Calculated properties

SOGGA predicts that Ag substituting for Cd in Cd2Sn2AsSb3 (C2, #5) (1 out of 8) has a ΔE_sub of 0.6 eV.

EAM (force field) gives PdNi7 (P4/mmm) a bulk modulus B of 167 GPa.

r2SCAN meta-GGA gives a (11-20)-oriented Zr2TaSiC4 surface (P3m1, #156) (d_slab = 8.5 Å) a work function Φ of 3.2 eV.

r²SCAN+SOC gives In4Ga11GeP4Sb12 (Cm, #8) a density of states N(E) averaged over approximately E_F ± 0.4 eV of 0.108 states/eV per atom.

DFT (PBEsol) predicts that Sb substituting for Si in TaIrSi (Pnma, #62) (1 out of 8) has a density of states N(E) averaged over approximately E_F ± 0.4 eV of 0.369 states/eV per atom.

r²SCAN+D3(BJ) gives Zn substituting for Al in LaAg3Al2 (P6/mmm) (1 in 12) a ΔE_sub of 0.1 eV.

r²SCAN+D3(BJ) predicts that Zn substituting for In (site 1 of 4) in In2AlP2As (P3m1) (1 in 16) (remark: doubtful) has a total spin moment m_s of the cell of 0.488 Bohr magnetons and a max. atomic spin moment m_s of 0.039 Bohr magnetons.

DFT (PBEsol) gives the (11-20) surface of NiAs-type BaO (P63/mmc) (15.0 Å film) a specific surface energy of 0.6 J m⁻².

HISS+SOC predicts that a (010)-oriented MgCdZnTe3 surface (Cm, #8) (d_slab = 8.9 Å) has an ionization energy of 6.0 eV.

DFT (PBEsol) gives LaCe2Fe3Ge9 (Fmm2, #42) (remark: doubtful: the average over energy may be far from the value at the Fermi level itself, and can even change the other way) a density of states N(E) averaged over approximately E_F ± 0.4 eV of 1.434 states/eV per atom.

DD-r²SCANH predicts that O substituting for F (site 1 of 3) in Cs3YF6 (P-1, #2) (1 out of 18) (remark: doubtful) has a calculated largest E_g near the Fermi energy of 7.780 eV.

HSE06 hybrid DFT gives the (110) surface of Au5Zn2 (C2/c) (9.1 Å film) (remark: doubtful: it includes the strain energy of another functional's geometry) a specific surface energy of 0.9 J m⁻².